Simulation summary

## Al3AgCoPdHf3 [P-6, No. 174], at the lattice parameters of Hf3PdCoCuAl3
DFT-PBEsol results
near-Fermi-level density of states (DOS, window half-width ≈ 0.2 eV): 0.395 states/eV per atom

## ZnAu3Y4 [P4/mmm, No. 123], biaxially strained by -2% in the (001) plane
DFT-PBEsol results
near-Fermi-level density of states (DOS, window half-width ≈ 0.2 eV): 0.682 states/eV per atom
average in-plane normal stress (+ tensile, − compressive): -2.310 GPa

## InPd6V [P4/mmm, No. 123]
r2SCAN+rVV10 results
near-Fermi-level density of states (DOS, window half-width ≈ 0.2 eV): 0.611 states/eV per atom
spin polarisation in the vicinity of the Fermi level: 39.18 %
max. atomic spin moment ms: 1.459 μB

## SrMoF6 [R-3m]
r2SCAN+rVV10 results
near-Fermi-level density of states (DOS, window half-width ≈ 0.2 eV): 0.733 states/eV per atom
spin polarisation in the vicinity of the Fermi level: 100 %
max. atomic spin moment ms: 1.734 μB